compound	symmetry	system	measured	method	remark	result
In4PN2Sb	I-4	-	-	GGA-PBEsol	-	ΔHf 0.06 eV per atom
AgAlGeS4	I-4	-1% uniaxial strain along [001]	-	GGA-PBEsol	-	lowest photon energy hν with α ≥ 10 μm⁻¹ 2.471 eV; R at 589 nm 25.40 %; refractive index n (λ = 589 nm) 3.032; extinction coefficient at 589 nm 0.009; refractive index n (λ = 193 nm) 2.265; extinction coefficient at 193 nm 1.733
Mg2SSe	I41/amd	-	-	GGA-PBEsol	-	ΔHf -1.37 eV per atom
CrCo2Sn	Fm-3m	-	-	MACE-MPA-0 (machine-learned potential)	-	lowest zone-centre optic mode frequency (negative when imaginary) 183.2 cm⁻¹
U2Ru2Ga	P4/mbm	-	-	PET-OMat-S (machine-learned potential)	-	lowest zone-centre optic mode frequency (negative when imaginary) 59.36 cm⁻¹
WB2	R-3m	-	-	optB88-vdW	doubtful: it includes the strain energy of another functional's geometry	ΔHf -0.33 eV per atom
ScAl3N4	Amm2	Amm2 order	-	r²SCAN	-	lowest photon energy hν with α ≥ 10 μm⁻¹ 4.521 eV; R at 589 nm 15.56 %; refractive index n (λ = 589 nm) 2.303; extinction coefficient at 589 nm 0.000; refractive index n (λ = 193 nm) 2.332; extinction coefficient at 193 nm 1.450
Ag2O	R-3m	-	Ag2O (Pn-3m): band gap = 1.2 eV (300 K)	rev-vdW-DF2	-	calculated E_gap 0.00 eV
NaCu2VS4	P-42m	-	-	DFT-LDA	-	average electron effective mass 2.77 m₀
Sn4C2TeSe	P-6m2	at 3 GPa	-	r2SCAN+SOC	-	average volume per atom 19.7 A^3/atom
Ru2B3	P63/mmc	-1% biaxial strain in the (11-20) plane	-	r²SCAN	-	DOS within ~0.2 eV of EF 0.185 states/eV per atom; strain energy 4.265 meV per atom; ⟨σ∥⟩ (tension positive) -7.136 GPa
Ti3MoRu3Co	P4mm	-	-	GGA-PBEsol	-	C44 97.35 GPa; Poisson's ratio (Voigt–Reuss–Hill average) 0.325; vL (polycrystal) 6.277 km s⁻¹; isotropic aggregate VS 3.196 km s⁻¹; elastic-constant Debye temperature TD 444.0 K
MoRu2Ni	P4/mmm	-	-	r²SCAN	-	a 3.811 Å; c-axis lattice parameter 3.654 Å; mass per unit volume 11.16 g/cm³; average distance from each atom to its closest neighbor 2.640 Å; minimum distance from Mo to its nearest neighbors 2.640 Å; maximum first-shell bond length around molybdenum 2.695 Å
Sc3Se2S	Immm	-	-	MACE-MPA-0 (machine-learned potential)	-	compression modulus 77 GPa
Nb2CSb MAX phase	P63/mmc	-	-	PET-OMat-S (machine-learned potential)	-	lowest zone-centre optic mode frequency (negative when imaginary) 76.27 cm⁻¹
SnGe2STe2	P-3m1	-	-	r2SCAN-L	doubtful: so small a gap may close between the k-points	calculated E_gap 0.02 eV